First-principles data

[DFT (r2SCAN)] Sr2Pt4PdGa3 (#115), neutral platinum monovacancy (V_Pt) (site 3 of 3), 30 atoms per supercell: mean outward shift of the defect site's first shell of neighbours = -0.227 Å, largest shift of a host atom = 0.720 Å
[DFT (r2SCAN)] Ca4Ir (#221), neutral iridium monovacancy (V_Ir), 40 atoms per supercell: mean outward shift of the defect site's first shell of neighbours = 0.066 Å, largest shift of a host atom = 0.066 Å
[DFT (r2SCAN)] Ti8C3N4 (C2/m), neutral N vacancy (site 2 of 3), 30-atom cell: mean outward shift of the defect site's first shell of neighbours = 0.075 Å, largest shift of a host atom = 0.087 Å
[DFT (r2SCAN)] Mg14ZnGa (#187), neutral magnesium monovacancy (V_Mg) (next to 10 Mg and 2 Zn), 48 atoms per supercell: mean outward shift of the defect site's first shell of neighbours = -0.047 Å, largest shift of a host atom = 0.165 Å
[DFT (r2SCAN)] Ga2Al3P4As (#44), neutral antisite arsenic on the aluminum sublattice (As_Al) (site 2 of 3), 30 atoms per supercell: mean outward shift of the defect site's first shell of neighbours = 0.138 Å, largest shift of a host atom = 0.157 Å
[DFT (r2SCAN)] YZnSbO (P4/nmm), neutral Sb vacancy, 32-atom cell: mean outward shift of the defect site's first shell of neighbours = -0.382 Å, largest shift of a host atom = 0.386 Å
[DFT (r2SCAN)] TaNb4W5 (P4/mmm), neutral W vacancy (site 1 of 3), 40-atom cell: mean outward shift of the defect site's first shell of neighbours = -0.029 Å, largest shift of a host atom = 0.034 Å
[DFT (r2SCAN)] VRuCoNi (#47), neutral nickel monovacancy (v_Ni), 32 atoms per supercell (remark: doubtful): mean outward shift of the defect site's first shell of neighbours = -0.025 Å, largest shift of a host atom = 0.045 Å
[DFT (r2SCAN)] K2GeCl6 (#87), neutral potassium monovacancy (V_K), 36 atoms per supercell: mean outward shift of the defect site's first shell of neighbours = 0.052 Å, largest shift of a host atom = 0.239 Å
[DFT (r2SCAN)] In5Ga2As7 (P1), neutral Ga-on-In antisite (site 5 of 5), 28-atom cell: mean outward shift of the defect site's first shell of neighbours = -0.139 Å, largest shift of a host atom = 0.152 Å
[DFT (r2SCAN)] In2Al5As5Sb2 (Cm), neutral Sb vacancy (site 2 of 2), 42-atom cell: mean outward shift of the defect site's first shell of neighbours = -0.326 Å, largest shift of a host atom = 0.440 Å
[DFT (r2SCAN)] Ti2NbAl9 (#71), neutral titanium monovacancy (V_Ti), 36 atoms per supercell: mean outward shift of the defect site's first shell of neighbours = -0.018 Å, largest shift of a host atom = 0.130 Å
[rVV10] TeI4 (#2), neutral iodine monovacancy (V_I) (site 3 of 4), 30 atoms per supercell: mean outward shift of the defect site's first shell of neighbours = -0.053 Å, largest shift of a host atom = 0.228 Å
[DFT (r2SCAN)] Sc2InN3 (#47), neutral nitrogen monovacancy (V_N) (site 4 of 4), 48 atoms per supercell: mean outward shift of the defect site's first shell of neighbours = 0.096 Å, largest shift of a host atom = 0.103 Å
[DFT (r2SCAN)] PdNi5PtGe4 (#156), neutral nickel monovacancy (V_Ni) (next to 6 Ge, 4 Ni and 1 Pt), 33 atoms per supercell: mean outward shift of the defect site's first shell of neighbours = -0.015 Å, largest shift of a host atom = 0.068 Å
[hybrid DFT (HSE06)] HgGa2Se3Te (#1), neutral antisite selenium on the mercury sublattice (Se_Hg), 35 atoms per supercell: mean outward shift of the defect site's first shell of neighbours = 0.060 Å, largest shift of a host atom = 0.230 Å
[DFT (r2SCAN)] Cd7HgSe7Te (#8), neutral selenium monovacancy (V_Se) (site 5 of 7), 32 atoms per supercell: mean outward shift of the defect site's first shell of neighbours = -0.240 Å, largest shift of a host atom = 0.860 Å
[DFT (r2SCAN)] CdZn3Se2Te2 (#38), neutral zinc monovacancy (V_Zn) (site 2 of 2), 32 atoms per supercell: mean outward shift of the defect site's first shell of neighbours = -0.094 Å, largest shift of a host atom = 0.401 Å
[DFT (PBEsol)] ordered HfS1.75Se0.25, neutral hafnium monovacancy (V_Hf) (site 2 of 4) in a sheet, 36 atoms per supercell (remark: doubtful: the cell, or its vacuum, may be too small for this result): mean outward shift of the defect site's first shell of neighbours = 0.148 Å, largest shift of a host atom = 0.932 Å
[DFT (r2SCAN)] Ga6P3AsSb2 (#156), neutral gallium monovacancy (V_Ga) (site 1 of 6), 36 atoms per supercell: mean outward shift of the defect site's first shell of neighbours = -0.251 Å, largest shift of a host atom = 0.394 Å
[r²SCAN+D3(BJ)] Ga4Al4Te3Se5 (#156), neutral selenium monovacancy (V_Se) (site 3 of 5), 48 atoms per supercell: mean outward shift of the defect site's first shell of neighbours = -0.274 Å, largest shift of a host atom = 0.275 Å
[DFT (PBEsol)] UCd2O5 (#15), neutral oxygen monovacancy (V_O) (site 3 of 3), 32 atoms per supercell: mean outward shift of the defect site's first shell of neighbours = -0.270 Å, largest shift of a host atom = 0.589 Å
[DFT (r2SCAN)] Ag6Sn5 (#15), neutral tin monovacancy (V_Sn) (site 3 of 3), 44 atoms per supercell: mean outward shift of the defect site's first shell of neighbours = -0.022 Å, largest shift of a host atom = 0.333 Å
[DFT (r2SCAN)] Ba2ZnSi3 (#69), neutral barium monovacancy (V_Ba) (next to 8 Si and 4 Zn), 24 atoms per supercell: mean outward shift of the defect site's first shell of neighbours = 0.042 Å, largest shift of a host atom = 0.118 Å